* Fe2Zr3Si4 [C2/m], (010) surface, 7.8 Å film: DFT-LDA net moment 0.27 μB/atom
* (101̄1) Mn₇Zr₆ surface [R3̄m], 8.4 Å slab: HISS (remark: doubtful: the cells may be in different spin or electronic states, so their differences needn't come from the stated change) net moment 1.45 μB/atom
* IrCoAl2 [P4/mmm]: GGA-PBEsol net moment 0.04 μB/atom
* (110) Ga₃Co₄Ge surface [P4/mmm], 4.0 Å slab: GGA-PBEsol net moment 0.24 μB/atom
* (112̄0) CuCo₅ surface [P6̄m2], 3.7 Å slab: r²SCAN net moment 1.64 μB/atom
* (110) Co₅Fe₄ surface [I4/mmm], 11.9 Å slab: r2SCAN+rVV10 net moment 2.29 μB/atom
* (100) FeLiO₃ surface [Pnna], 4.8 Å slab: r²SCAN (remark: not the ground state) net moment 0.60 μB/atom
* (112̄0) Co₂RhMo surface [P3m1], 8.0 Å slab: HSE net moment 1.17 μB/atom
* (110) Cr₃Ca₂O₈ surface [C2/m], 5.1 Å slab: HSE net moment 0.46 μB/atom
* VZrN₂ [P4/mmm]: HSEsol net moment 0.50 μB/atom
* Ca4CuAg3Co2O4S4 [C222]: HSE (remark: doubtful) net moment 0.33 μB/atom
* CoFe₂Ni₃ [P1]: r²SCAN net moment 1.61 μB/atom
* CuMn₄Ti₅ [P4/mmm]: r²SCAN (remark: doubtful) net moment 0.28 μB/atom
* (100) RuSr₂LiO₆ surface [I4/m], 10.9 Å slab: r2SCAN+rVV10 net moment 0.10 μB/atom
* Pt₂CoFe [Cm]: vdW-DF-cx net moment 1.34 μB/atom
* (112̄0) GdBaO₂ surface [R3̄m], 7.1 Å slab: HSE net moment 1.99 μB/atom
* (110) AlRuVTa surface [F4̄3m], 8.7 Å slab: DFT-LDA net moment 0.43 μB/atom
* (001) ScGdSb surface [P4/nmm], 8.2 Å slab: PBEsol+SOC net moment 2.17 μB/atom
* CuSO₄ [P2₁/m]: r2SCAN+D4 (remark: not the ground state) net moment 0.17 μB/atom
* (100) NiPt₂Co surface [I4/mmm], 9.4 Å slab: MVS net moment 0.99 μB/atom
* (001) FeMnB₃ surface [Cmcm], 7.4 Å slab: r2SCAN+rVV10 net moment 0.84 μB/atom
* (100) Fe₄LuGe₂ surface [P4₂/mnm], 10.5 Å slab: HSE12 net moment 1.58 μB/atom
* (001) beta-FeBiO₃ surface, 10.7 Å slab: GGA-PBEsol (remark: not the ground state) net moment 0.73 μB/atom
* RuOsMg₂O₈ [P2]: GGA-PBEsol net moment 0.12 μB/atom
* Ce2Pd2Cd [P4/mbm]: HSE net moment 0.42 μB/atom
* (100) Co₂CsP₂ surface [I4/mmm], 7.3 Å slab: r²SCAN net moment 0.19 μB/atom
* AlCr₃Mn₂Se₈ [R3̄m]: r²SCAN net moment 1.36 μB/atom
* MnNaKH₆ [F4̄3m]: DD-r2SCANH net moment 0.33 μB/atom
* NpB12 [Fm-3m], (001) surface, 11.1 Å film: GGA-PBEsol (remark: doubtful) net moment 0.27 μB/atom
* (110) Al₅CoTaTi₃ surface [P4mm], 4.0 Å slab: GGA-PBEsol (remark: doubtful) net moment 0.17 μB/atom
* rock-salt TmAs: BEEF-vdW net moment 0.79 μB/atom
* (100) FeV₄Ge₃ surface [I4/mcm], 9.4 Å slab: r2SCAN+rVV10 (remark: doubtful) net moment 0.53 μB/atom